Calculated properties

Formula & Space group & System & Method & Remark & Energy of substitution [eV] \\
\hline
Ag$_{3}$Al$_{4}$GaLa$_{2}$ & P-4m2 & germanium-on-gallium substitution, on 1 of 4 sublattice sites & PET-MAD-S 1.6 (machine-learned potential) & - & 0.1 \\
CdO & Fm-3m & copper-on-cadmium substitution, on 1 of 16 sublattice sites & optB86b-vdW & doubtful: it includes the strain energy of another functional's geometry & 1.9 \\
Ni$_{2}$Si$_{2}$Zr & I4/mmm & zinc-on-nickel substitution, on 1 of 10 sublattice sites & r2SCAN+rVV10 & - & 1.1 \\
Cr3Si-type PtV$_{3}$ & - & gallium-on-platinum substitution, on 1 of 8 sublattice sites & DFT-r2SCAN & - & 0.5 \\
In$_{3}$S$_{4}$ & I4$_{1}$/amd & titanium-on-indium substitution (4-fold site), on 1 of 12 sublattice sites & DFT-r2SCAN & - & -1.6 \\
InSe & Pmmn & Sn substituting for In (6-fold site), 1 in 12 & r2SCAN+rVV10 & - & 0.3 \\
HgPbSr & Cmc2$_{1}$ & lanthanum-on-strontium substitution, on 1 of 8 sublattice sites & r2SCAN+SOC & doubtful: it includes the strain energy of another functional's geometry & 0.1 \\
PbZn3S4 & P-43m & Li substituting for Zn, 1 in 12 & DFT (LDA) & doubtful: it includes the strain energy of another functional's geometry & -1.3 \\
LiRhSnZr & F-43m & nickel-on-rhodium substitution, on 1 of 8 sublattice sites & AM05 & doubtful: it includes the strain energy of another functional's geometry & 1.6 \\
Pd$_{5}$Se$_{2}$Sn & - & manganese-on-palladium substitution (10-fold site) in a sheet, on 1 of 20 sublattice sites & BEEF-vdW & doubtful: it includes the strain energy of another functional's geometry & -0.1 \\
Bi$_{2}$Pd$_{6}$Sn & Cm & gallium-on-tin substitution, on 1 of 4 sublattice sites & MACE-MPA-0 (machine-learned potential) & - & 0.1 \\
Nb4Cu3 & Cmmm & Hf substituting for Nb (15-fold site), 1 in 16 & PET-OMat-S (machine-learned potential) & - & -0.5 \\